We ran LAK on r²SCAN geometries on SnO2 (P42/mnm) with Cl on 2.08% of the O sites (1.1×10²¹ cm⁻³) (periodic array of neutral dopants, at the undoped r2SCAN lattice, site symmetry mm2, no spin-orbit coupling) (remark: not checked against measurements; another form is close in energy, and other methods may prefer it) and found that its Fermi level above the conduction band edge (undoped host with as many electrons in rigid bands) is 1.250 eV and its density of states at the Fermi level (undoped host with as many electrons in rigid bands) is 1.8e+21 per eV per cm³.

We ran RPBE on rescaled PBEsol geometries on the close-packed B-type step (triangular microfacet) on the (111) surface of Cu [Fm$\bar{3}$m] (unreconstructed, one layer high) (remark: the same calculation in r2SCAN+rVV10 missed its lab check) and found that its step formation energy per length (extrapolated to an isolated step from terraces 5.1 to 13.8 Å wide) is 83.3 meV/Å.

We ran PBE0-D3(BJ) on the gas-phase reaction HfBr3 → HfBr2 + Br (remark: not checked against measurements) and found that its bond dissociation enthalpy at 298 K is 440.0 kJ/mol and its reaction entropy at 298 K and 1 bar is 122 J/(mol K).

When the reaction SiBr4* → SiBr3* + Br* on Mo(321) is calculated with r²SCAN+rVV10//rev-vdW-DF2 (remark: the same calculation in rev-vdW-DF2 missed its lab check; it probably has a faster way to split; no saddle, as the path falls straight to the products; a reactant or product has no intact minimum), the energy of the proposed path's top relative to the gas-phase reactant is -2.61 eV.